{"formula": "orthorhombic CaHfO3", "sg": "Pnma", "case": "at 600 K", "xc": "r²SCAN", "wavenumber below which modes carry 50% of the heat in a polycrystal with 100 nm grains [cm^-1]": 75, "wavenumber below which modes carry 90% of the heat in a polycrystal with 100 nm grains [cm^-1]": 362}
{"formula": "La3AgSiS7", "sg": "P63", "case": "at 300 K", "xc": "r²SCAN", "wavenumber below which modes carry 50% of the heat in a polycrystal with 100 nm grains [cm^-1]": 48, "wavenumber below which modes carry 90% of the heat in a polycrystal with 100 nm grains [cm^-1]": 102}
{"formula": "orthorhombic Ba2OS", "sg": "Pmn2_1", "case": "temperature: 300 K", "xc": "r²SCAN+rVV10", "wavenumber below which modes carry 50% of the heat in a polycrystal with 100 nm grains [cm^-1]": 54, "wavenumber below which modes carry 90% of the heat in a polycrystal with 100 nm grains [cm^-1]": 117}
{"formula": "Ca2MoO4", "sg": "Pbca", "case": "at 300 K", "xc": "r²SCAN+U", "wavenumber below which modes carry 50% of the heat in a polycrystal with 100 nm grains [cm^-1]": 88, "wavenumber below which modes carry 90% of the heat in a polycrystal with 100 nm grains [cm^-1]": 242}
{"formula": "tetragonal GaAgGeSe4", "sg": "I-4", "case": "temperature: 600 K", "xc": "r²SCAN+rVV10", "wavenumber below which modes carry 50% of the heat in a polycrystal with 100 nm grains [cm^-1]": 30, "wavenumber below which modes carry 90% of the heat in a polycrystal with 100 nm grains [cm^-1]": 75}
{"formula": "spinel MnCo2S4", "case": "temperature: 300 K", "xc": "r²SCAN", "wavenumber below which modes carry 50% of the heat in a polycrystal with 100 nm grains [cm^-1]": 99, "wavenumber below which modes carry 90% of the heat in a polycrystal with 100 nm grains [cm^-1]": 238}
{"formula": "cubic Ir2HgS4", "sg": "Fd-3m", "case": "temperature: 600 K", "xc": "r²SCAN", "wavenumber below which modes carry 50% of the heat in a polycrystal with 100 nm grains [cm^-1]": 87, "wavenumber below which modes carry 90% of the heat in a polycrystal with 100 nm grains [cm^-1]": 164}
{"formula": "SrCaMnGaO5", "sg": "C2", "case": "at 300 K", "xc": "r²SCAN+U", "wavenumber below which modes carry 50% of the heat in a polycrystal with 100 nm grains [cm^-1]": 72, "wavenumber below which modes carry 90% of the heat in a polycrystal with 100 nm grains [cm^-1]": 312}
{"formula": "monoclinic ErNaO2", "sg": "C2/c", "case": "temperature: 600 K", "xc": "r²SCAN", "wavenumber below which modes carry 50% of the heat in a polycrystal with 100 nm grains [cm^-1]": 66, "wavenumber below which modes carry 90% of the heat in a polycrystal with 100 nm grains [cm^-1]": 249}
{"formula": "corundum-type indium sesquioxide", "case": "temperature: 600 K", "xc": "r²SCAN", "wavenumber below which modes carry 50% of the heat in a polycrystal with 100 nm grains [cm^-1]": 87, "wavenumber below which modes carry 90% of the heat in a polycrystal with 100 nm grains [cm^-1]": 203}
{"formula": "tetragonal holmium thiophosphate", "sg": "I4_1/acd", "case": "temperature: 300 K", "xc": "r²SCAN", "wavenumber below which modes carry 50% of the heat in a polycrystal with 100 nm grains [cm^-1]": 37, "wavenumber below which modes carry 90% of the heat in a polycrystal with 100 nm grains [cm^-1]": 96}
{"formula": "rhombohedral BaZn2As2O8", "sg": "R-3", "case": "temperature: 300 K", "xc": "r²SCAN", "wavenumber below which modes carry 50% of the heat in a polycrystal with 100 nm grains [cm^-1]": 59, "wavenumber below which modes carry 90% of the heat in a polycrystal with 100 nm grains [cm^-1]": 215}
{"formula": "tetragonal europium vanadate", "sg": "I4_1/a", "case": "temperature: 300 K", "xc": "r²SCAN", "wavenumber below which modes carry 50% of the heat in a polycrystal with 100 nm grains [cm^-1]": 82, "wavenumber below which modes carry 90% of the heat in a polycrystal with 100 nm grains [cm^-1]": 274}
{"formula": "tetragonal Ag2SrP4O12", "sg": "P4/nbm", "case": "temperature: 600 K", "xc": "r²SCAN", "wavenumber below which modes carry 50% of the heat in a polycrystal with 100 nm grains [cm^-1]": 99, "wavenumber below which modes carry 90% of the heat in a polycrystal with 100 nm grains [cm^-1]": 774}
{"formula": "rhombohedral V3CrZn2O8", "sg": "R-3", "case": "temperature: 300 K", "xc": "r²SCAN+U", "wavenumber below which modes carry 50% of the heat in a polycrystal with 100 nm grains [cm^-1]": 106, "wavenumber below which modes carry 90% of the heat in a polycrystal with 100 nm grains [cm^-1]": 249}
{"formula": "orthorhombic HfPbS3", "sg": "Pnma", "case": "temperature: 600 K", "xc": "r²SCAN+rVV10", "wavenumber below which modes carry 50% of the heat in a polycrystal with 100 nm grains [cm^-1]": 46, "wavenumber below which modes carry 90% of the heat in a polycrystal with 100 nm grains [cm^-1]": 128}
{"formula": "cubic terbium sesquioxide", "sg": "Ia-3", "case": "temperature: 600 K", "xc": "r²SCAN", "wavenumber below which modes carry 50% of the heat in a polycrystal with 100 nm grains [cm^-1]": 58, "wavenumber below which modes carry 90% of the heat in a polycrystal with 100 nm grains [cm^-1]": 139}
{"formula": "Co2MnSe4", "sg": "Fd-3m", "case": "at 300 K", "xc": "r²SCAN", "wavenumber below which modes carry 50% of the heat in a polycrystal with 100 nm grains [cm^-1]": 65, "wavenumber below which modes carry 90% of the heat in a polycrystal with 100 nm grains [cm^-1]": 153}
{"formula": "orthorhombic Pr2SiO4Te", "case": "temperature: 600 K", "xc": "r²SCAN", "wavenumber below which modes carry 50% of the heat in a polycrystal with 100 nm grains [cm^-1]": 64, "wavenumber below which modes carry 90% of the heat in a polycrystal with 100 nm grains [cm^-1]": 276}
{"formula": "tetragonal SrBaF4", "sg": "I4_1/amd", "case": "temperature: 300 K", "xc": "r²SCAN", "wavenumber below which modes carry 50% of the heat in a polycrystal with 100 nm grains [cm^-1]": 64, "wavenumber below which modes carry 90% of the heat in a polycrystal with 100 nm grains [cm^-1]": 204}
{"formula": "orthorhombic AlCuCa2O5", "sg": "Ima2", "case": "temperature: 300 K", "xc": "r²SCAN", "wavenumber below which modes carry 50% of the heat in a polycrystal with 100 nm grains [cm^-1]": 92, "wavenumber below which modes carry 90% of the heat in a polycrystal with 100 nm grains [cm^-1]": 388}
{"formula": "hexagonal MoW3Te2Se6", "sg": "P-6m2", "case": "temperature: 300 K", "xc": "r²SCAN+rVV10", "wavenumber below which modes carry 50% of the heat in a polycrystal with 100 nm grains [cm^-1]": 78, "wavenumber below which modes carry 90% of the heat in a polycrystal with 100 nm grains [cm^-1]": 121}
{"formula": "monoclinic Bi2Sr2O2S3", "sg": "C2/m", "case": "temperature: 300 K", "xc": "r²SCAN", "wavenumber below which modes carry 50% of the heat in a polycrystal with 100 nm grains [cm^-1]": 62, "wavenumber below which modes carry 90% of the heat in a polycrystal with 100 nm grains [cm^-1]": 234}
{"formula": "tetragonal TiP2S8", "sg": "P-4n2", "case": "temperature: 600 K", "xc": "r²SCAN+rVV10", "wavenumber below which modes carry 50% of the heat in a polycrystal with 100 nm grains [cm^-1]": 40, "wavenumber below which modes carry 90% of the heat in a polycrystal with 100 nm grains [cm^-1]": 90}